DFT results

## WFePt2 (I4/mmm), (100) surface, 5.7 Å film
HSE06 results
magnetic moment: 0.80 μB/atom

## Tl$_2$ReCl$_2$Br$_4$ (C2/m)
optB86b-vdW results
remark: not the ground state
magnetic moment: 0.33 μB/atom

## Cs$_2$FeH$_4$ (I4/mmm)
HSE12s results
magnetic moment: 0.57 μB/atom

## NiCu (R$\bar{3}$m)
r2SCAN results
magnetic moment: 0.31 μB/atom